crystal  system  theory  remark  result
Cu2O(100) slab with 5.6 bridge-bonded OH per nm² (native Cu oxide model)  reaction Si(nPr)(OMe)3 → Si(nPr)(OMe)2* + OMe* (Si(nPr)(OMe)3 = trimethoxy(propyl)silane), 1.43 nm² periodic slab, gas held at 10 Pa  transition-state theory on HSE06-D3(BJ)//r2SCAN+rVV10  r2SCAN+rVV10 missed its lab check on sticking probabilities; a lower path may exist; a product has no bond to the surface, and might desorb; the product can fall back, so it assumes a further step that takes 1 s; with estimated vibrations  log10 of net reaction events per site per second at 150 °C, disregarding competing reactions -6.6; log10 of net reaction events per site per second at 250 °C, disregarding competing reactions -6.3; log10 of net reaction events per site per second at 350 °C, disregarding competing reactions -7.4; log10 of net reaction events per site per second at 450 °C, disregarding competing reactions -8.8
Σ3 (110) twist grain boundary in bcc W  -  PBEsol + SOC + Landauer transport  the same calculation in r2SCAN missed its lab check  area-specific resistance 1.63 fΩ m²; 1 − T̄ (T̄ = mean electron transmission probability) 55.0 %; G/A (Landauer) 0.3380 ×10¹⁵ S/m²
hydroxylated α-cristobalite SiO2(101) with 4.9 OH/nm² as single silanols  ordered monolayer of the silanetriol C7H10O3Si (O-H* + R-Si(OH)3 → O-Si(OH)2R* + H2O, R = benzyl), areal density 2.45 nm⁻², 1-molecule supercell  rev-vdW-DF2  this kind of calculation missed its lab check; such changes were mostly too negative; the silanes aren't cross-linked  Φ_coated − Φ_uncoated (step in E_vac at zero band bending) -1.14 eV
cubic AsB  P atom occupying a B lattice site, charge state +1, 1 unpaired electron  DFT (PBEsol)  rough, as its electronic state depends on the k-points  on-site IFC of P (softest axis) 13.9 eV/Å²; P self-force constant in the principal direction of intermediate stiffness 13.9 eV/Å²; on-site IFC of P (stiffest axis) 15.3 eV/Å²